First-principles data

| Crystal | Space group | Theory | Result |
|---|---|---|---|
| CrMn2GeN | I4/mcm | r2SCAN | shear modulus μ 57.7 GPa; Young modulus 145 GPa; Poisson ratio (ν) 0.26; D_calc 6.49 g/cc; bulk modulus B 99.0 GPa; universal elastic anisotropy index 0.24 |
| Ag1 Au1 Mg1 Sr1 | R3m, rhombohedral | r2SCAN | electric field gradient V_zz at Sr -4.41 ×10²¹ V/m²; EFG asymmetry (Sr) 0.00; unsigned quadrupole coupling constant (QCC) of Sr 32.5 MHz; highest ν_NQR(Sr) 5.41 MHz; electric field gradient V_zz at Mg 2.48 ×10²¹ V/m²; EFG asymmetry (Mg) 0.00 |
| C12H12AgN3O3S | P-1, triclinic | r²SCAN+rVV10 | formation energy per atom -0.07 eV/atom |
| Ac1 La3 O14 Zr4 | R-3m, rhombohedral | r2SCAN | number of electrons in occupied 5f states per Ac atom 0.4; actinium 5f band centre (filled states only, valence band top at zero) -1.57 eV; number of electrons in occupied 4d states per Zr atom 1.7; zirconium 4d band centre (filled states only, valence band top at zero) -2.60 eV; number of electrons in occupied 2p states per O atom 4.9; oxygen 2p band centre (filled states only, valence band top at zero) -1.62 eV |
| B2 Ir1 Ru1 Sr1 | I-4m2, tetragonal | r2SCAN | formation energy per atom -0.55 eV/atom |
| Be2 F6 Rb1 Tl1 | Imma, orthorhombic | HSE06 | theoretical direct band gap 5.45 eV; theoretical band gap in the presence of spin-orbit coupling 5.19 eV; theoretical lowest direct bandgap including spin-orbit interaction 5.19 eV |
| Mn1 O4 Si1 Zn1 | Cmcm, orthorhombic | HSE06 | theoretical band gap E_g 3.34 eV |
| Ag1 Ca1 Mg2 | P4/nmm, tetragonal | r2SCAN | free-carrier plasma frequency 5.61 eV; rms band velocity at the Fermi level 7.51 ×10⁵ m/s; interconnect figure of merit ρλ 12.6 ×10⁻¹⁶ Ω m²; lowest Drude plasma frequency 5.57 eV; maximum plasma energy ħω_p 5.63 eV; resistivity–mean free path product along the best axis 12.4 ×10⁻¹⁶ Ω m² |